crystal	symmetry	functional	r2SCAN band gap without spin-orbit coupling [eV]
Mg<sub>2</sub>ZnO<sub>3</sub>	P-3m1, no. 164	r²SCAN	3.90
Li<sub>3</sub>Sr<sub>3</sub>La<sub>5</sub>O<sub>12</sub>	Pm, no. 6	r²SCAN	3.35
Ag3RhCl6	#14	r²SCAN	1.37
CaH<sub>2</sub>Br<sub>2</sub>	P-1, no. 2	r²SCAN	5.25
α-Y2Si2O7	P-1	r²SCAN	5.46
RbKVSeS<sub>2</sub>	C2/m, no. 12	r²SCAN	0.85
Ba2ScGaO5	Imma	r²SCAN	3.40
Ba<sub>2</sub>CaS<sub>3</sub>	Immm, no. 71	r²SCAN	2.55
Pb<sub>3</sub>P<sub>4</sub>O<sub>13</sub>	P-1, no. 2	r²SCAN	4.60
Rb<sub>2</sub>Ti(PO<sub>4</sub>)<sub>2</sub>	P-3, no. 147	r²SCAN	3.28
BaMg<sub>2</sub>Bi<sub>2</sub>	P-3m1, no. 164	r²SCAN	1.09
rhombohedral LTP	-	r²SCAN	3.00
C12H13NO4S	P-1	r²SCAN	3.48
C<sub>12</sub>H<sub>12</sub>B<sub>2</sub>F<sub>4</sub>N<sub>4</sub>O	P2<sub>1</sub>, no. 4	r²SCAN	2.25
Hf<sub>3</sub>Pt<sub>3</sub>As<sub>4</sub>	I-43d, no. 220	r²SCAN	1.34
Cs2Zn(N3)4	Pca21	r²SCAN	4.35